Compound, Symmetry, System, Functional, Remark, Result
trigonal SnSi₁₁, P31m, "neutral Si vacancy defect (site 2 of 5), 36-atom cell", WC, -, theoretical occupied-unoccupied gap 0.000 eV
monoclinic In₃AlP₃Sb, Pm, -, OFR2, -, theoretical occupied-unoccupied gap 0.019 eV
monoclinic Ta₂VO₆, C2/m, "S incorporated on the O sublattice (next to 1 Ta), 1 in 24", DFT (LDA), -, theoretical occupied-unoccupied gap 0.077 eV
triclinic In₅GaNAs₅, P1, "neutral Ga-on-In antisite (site 5 of 5), 24-atom cell", DFT-r2SCAN, -, theoretical occupied-unoccupied gap 0.000 eV
hexagonal SiO₂, P6₃22, "Ir incorporated on the Si sublattice, 1 in 12", DFT-HSE06, -, theoretical occupied-unoccupied gap 2.386 eV; net μ_spin per cell 1 μ_B; largest local spin magnetic moment μ_spin 0.647 μ_B
monoclinic Lu₂TiO₅, C2/c, "neutral Ti vacancy defect, 32-atom cell", DFT-HSE06, "doubtful: the run may have ended in a false, metastable or unconverged electronic or spin state", theoretical occupied-unoccupied gap 0.000 eV
stannite-type Cu₂ZnGeS₄, -, "vanadium incorporated on the Ge sublattice, 1 in 4", DD-PBE0, -, theoretical occupied-unoccupied gap 0.953 eV; net μ_spin per cell 1 μ_B; largest local spin magnetic moment μ_spin 1.140 μ_B
monoclinic CdZn₃O₄, Pm, "Ag incorporated on the Cd sublattice (site 2 of 2), 1 in 4", DFT-PBEsol, -, theoretical occupied-unoccupied gap 0.000 eV
monoclinic Li₄Ca₃Si₂N₆, C2/m, "neutral N interstitial, 30-atom cell", AM05, -, theoretical occupied-unoccupied gap 0.540 eV
orthorhombic In₈N₃As₅, Pmm2, "neutral In vacancy defect (site 2 of 5), 32-atom cell", DFT-HSE06, "doubtful: the moment doesn't fit the electron count, so bands are partly filled on this k-mesh", theoretical occupied-unoccupied gap 0.000 eV; net μ_spin per cell 2 μ_B; largest local spin magnetic moment μ_spin 0.627 μ_B
orthorhombic Na₂PtTe₂, Cmc2₁, "As incorporated on the Te sublattice (5-fold site), 1 in 12", DD-PBE0, -, theoretical occupied-unoccupied gap 0.561 eV; net μ_spin per cell 1 μ_B; largest local spin magnetic moment μ_spin 0.277 μ_B
rhombohedral Cd₇S₂Te₅, R3m, "neutral Cd vacancy defect (site 3 of 7), 42-atom cell", r²SCAN+D3(BJ)-ATM, -, theoretical occupied-unoccupied gap 0.000 eV
monoclinic InGa₃AsSb₃, Pm, "Ge incorporated on the Sb sublattice (site 2 of 3), 1 in 12", DFT (LDA), -, theoretical occupied-unoccupied gap 0.000 eV
tetragonal In₈As₇Sb, I-42m, -, DFT-r2SCAN, -, theoretical occupied-unoccupied gap 0.000 eV
tetragonal Cs₂SnBr₄I₂, I4/mmm, "neutral I-on-Br antisite, 36-atom cell", DD-r²SCANH, -, theoretical occupied-unoccupied gap 2.633 eV
A-type La₂O₃, -, "vanadium incorporated on the La sublattice, 1 in 18", DFT-HSE06, -, theoretical occupied-unoccupied gap 3.175 eV; net μ_spin per cell 2 μ_B; largest local spin magnetic moment μ_spin 1.474 μ_B